Calculated properties

Bi$_{2}$SSeI$_{2}$, $\mathrm{Br_{I}}$ center (site 2 of 2) in a sheet, 1 out of 12; DFT (r2SCAN) (remark: doubtful); E$_{vac}$ − E$_{CBM}$: 4.46 eV
(010)-oriented Pb$_{2}$FeBiO$_{6}$ surface [C2/m], 5.7 Å thin film; DFT (LDA) (remark: not the ground state); net magnetization: 0.30 μ_B/atom
FeCo$_{2}$PtNi$_{4}$ [Pmmm], $\mathrm{Mn_{Fe}}$ center, 1 out of 4; DFT (r2SCAN); density of electronic states g(E) within roughly 0.4 eV on either side of the Fermi level: 0.756 states/eV per atom; spin polarization near the Fermi level: -62.76 %; total magnetization of the cell: 40.52 μ_B; maximum local spin moment: 3.467 μ_B
L12 Pt$_{3}$In, $\mathrm{Nb_{In}}$ center, 1 out of 8; AM05 (remark: doubtful: it includes the strain energy of another functional's geometry); energy of substitution: -1.93 eV